First-principles data

Within CAM-B3LYP, Bi1 La3 O12 Sc4 (P1, no. 1) (+2% biaxial strain in the (001) plane, other dimensions held) is found to have a calculated minimum direct band gap of 7.718 eV.
ZnGa2HfN4 (I-42m) was studied in DFT-PBEsol, where its ε(0) equals 11.5.
Within DFT-PBEsol, Au1 In2 Pd1 (P-3m1, no. 164) (+3% biaxial strain in the (0001) plane) is found to have a calculated bandgap of 0.00 eV.
Within DFT-PBEsol, Bi2 Hf3 Nb1 P2 (P3m1, no. 156) is found to have an elastic stiffness c33 of 193.8 GPa, an elastic stiffness c44 of 109.1 GPa, a Poisson's ratio (Voigt–Reuss–Hill average) of 0.272, a polycrystalline P-wave velocity of 4.365 km s⁻¹, a polycrystalline transverse sound velocity of 2.443 km s⁻¹ and a Debye temperature Θ_D from the average sound velocity of 296.7 K.